We ran rVV10 on a two-dimensional structure of ordered MoS₁.₅Se₀.₅ in Pm (1L) and found that its cleavage energy is 0.5 J/m2.
When LiNa₃Nb₂O₁₂Sb₂ in R3 is calculated with PBE, the hole mass (harmonic mean over directions) is 3.297 m_e, the shear modulus (Hill average) is 83.62 GPa, the Young's modulus (Hill average) is 206.1 GPa, the elastic constant C11 is 250.8 GPa, the elastic constant C12 is 58.66 GPa and the elastic constant C13 is 75.80 GPa.